Computed values

r2SCAN+rVV10 run on Mn2Al (space group I4/mmm), Co substituting for Mn, 1 in 18 finished: substitution energy = 0.15 eV
SOGGA run on monoclinic CaAu₆Zn₆ (space group C2/m, monoclinic), Ga substituting for Zn (site 2 of 2), on 1 of 12 sublattice sites (remark: doubtful: it includes the strain energy of another functional's geometry) finished: substitution energy = 0.06 eV